DFT-PBEsol gives cubic wolfram (Pm-3n, #223) (+0.75% equibiaxial strain in (001)) a DOS within ~0.2 eV of E_F of 0.312 states/eV per atom, a strain energy of 3.940 meV atom⁻¹ and an average in-plane stress (tensile positive) of 5.203 GPa. DFT-PBEsol gives monoclinic CdZn3SSeTe2 (Cm, #8) a heat of formation of -0.51 eV atom⁻¹.